First-principles data

compound  symmetry  functional  remark  result  measured
AcAlO₃  Pm-3m, no. 221  G0W0 with the Bethe-Salpeter equation (from r²SCAN)  -  calculated optical energy gap from BSE on top of G0W0 5.96 eV; lowest zero-momentum exciton energy EX (G0W0/BSE) 5.96 eV; calculated binding energy of the exciton associated with the optical gap 0.29 eV  -
Sb₂O(SO₄)(TeO₃)  P-1, no. 2  G0W0 with the Bethe-Salpeter equation (from r²SCAN)  estimated for the indirect exciton, with the direct one at 4.92 eV  calculated optical energy gap from BSE on top of G0W0 4.70 eV  -
SiPN₃  Cc, no. 9  G0W0 with the Bethe-Salpeter equation (from r²SCAN)  -  calculated optical energy gap from BSE on top of G0W0 6.10 eV; lowest zero-momentum exciton energy EX (G0W0/BSE) 6.18 eV; calculated binding energy of the exciton associated with the optical gap 0.61 eV  -
strontium hexaaluminate  P6₃/mmc, no. 194  G0W0 with the Bethe-Salpeter equation (from r²SCAN)  -  calculated optical energy gap from BSE on top of G0W0 7.57 eV; lowest zero-momentum exciton energy EX (G0W0/BSE) 7.57 eV; Eb (lowest singlet exciton, G0W0 QP levels) 0.433 eV  band gap 7.6 eV (magnetoplumbite, approximate)